Calculated properties

Task: estimate the r2SCAN result for rhombohedral NaSnCl3 (sodium trichlorostannate) (R3m, No. 160).
Answer: net magnetization 0.0 μB/atom

Task: estimate the r2SCAN result for trigonal As1 Co6 Mn3 Sn2 (P-3m1, No. 164).
Answer: net magnetization 1.3 μB/atom

Q: What does r²SCAN+U give for monoclinic La2 Ni2 O7 Sr2 (C2/m, No. 12)?
A: The net magnetization is 0.0 μB/atom.

Task: estimate the r2SCAN result for hexagonal Mn1 Y1 Zn1 (P63/mmc, No. 194).
Answer: net magnetization 1.3 μB/atom

Q: What does r2SCAN give for cubic Ba1 Ga1 O6 Sr1 Ta1 (F-43m, No. 216)?
A: The net magnetization is 0.0 μB/atom.

Q: What does r2SCAN give for Hf2FeSi2 (P4/mbm)?
A: The net magnetization is 0.0 μB/atom.

Q: What does PBE give for tetragonal HfO2 (hafnium dioxide) (I4/mmm, No. 139)?
A: The net magnetization is 0.0 μB/atom.

Task: estimate the r²SCAN+rVV10 result for monoclinic Hg1 I6 Pt2 (C2/c, No. 15).
Answer: net magnetization 0.0 μB/atom

Task: estimate the r²SCAN+D4 result for trigonal Au3 Bi1 S3 (P-3m1, No. 164).
Answer: net magnetization 0.0 μB/atom

Task: estimate the HSE06 result for tetragonal K2 O6 Ru1 Ta1 (P4/mmm, No. 123).
Answer: net magnetization 0.0 μB/atom

Task: estimate the PBE result for tetragonal Ta1 Te1 W1 (P4/nmm, No. 129).
Answer: net magnetization 0.0 μB/atom

Task: estimate the r2SCAN result for hexagonal RbLiMoO4 (lithium rubidium molybdate) (P63, No. 173).
Answer: net magnetization 0.0 μB/atom

Q: What does r2SCAN give for rhombohedral C1 F1 K3 O3 (R-3c, No. 167)?
A: The net magnetization is 0.0 μB/atom.

Task: estimate the HSE06 result for CaTaF7 (Pmmn).
Answer: net magnetization 0.0 μB/atom

Task: estimate the r2SCAN result for rhombohedral Cu3 Dy1 S3 (R-3, No. 148) (remark: 4f moments left out).
Answer: net magnetization 0.0 μB/atom

Task: estimate the r²SCAN+rVV10 result for NiCoO(PO4) (C2/c).
Answer: net magnetization 0.0 μB/atom